Calculations on orthorhombic antiperovskite Sr₃SiO with r2SCAN+rVV10 yield a coherence fraction κC/(κP + κC) at 300 K in vdW-corrected r2SCAN of 12 %, a mean phonon Γ/ω (r2SCAN+vdW, 300 K) of 2.8 %, a phonon MFP at 50% of cumulative κL at 300 K from the Boltzmann transport equation with r2SCAN of 7.1 nm, a mean κ_lat at 300 K with no phonon–isotope scattering (r2SCAN phonon BTE) of 2.72 W/(m·K), a fractional four-phonon contribution to the inverse lifetime of heat-carrying phonons at 300 K from Boltzmann transport theory at the r2SCAN level of 14 % and a highest principal lattice thermal conductivity (LTC) at 300 K from an r2SCAN phonon BTE calculation of 2.76 W/(m·K).